Formula, Case, Method, Remark, IP [eV]
InSbSeTe₂, "2D slab, with the lattice vectors of BiSbSeTe₂", WC, doubtful, 5.47
MoSeTe, "2D slab, uniaxial strain of -1.5% parallel to the shortest primitive vector", DFT-PBE, doubtful, 4.76
Sb4Se3Te3, "sheet, +1.5% biaxial strain in its plane", LAK, doubtful, 5.01
HfS₃, "2D slab, strained +0.8% along both in-plane axes", DFT-PBE, -, 6.15
CdPSe3, sheet, DFT-PBEsol, -, 5.60
Al₂SeS, 2D slab, DFT-r2SCAN, -, 5.44
Ga₂SeS, 2D slab, PW91, doubtful, 6.23
SnPtS₂Se₂, "2D slab, strained +2.4% along both in-plane axes", PW91, -, 5.72
GeSb₂Se₄, 2D slab, rev-vdW-DF2, doubtful, 5.05
HfTiS₄, 2D slab, DFT-PBE, -, 6.13
PbZnSe₂, "2D slab, strained +3% along both in-plane axes", DFT-PBE, doubtful, 6.06
PtTe₂, 2D slab, DFT-PBEsol, -, 4.79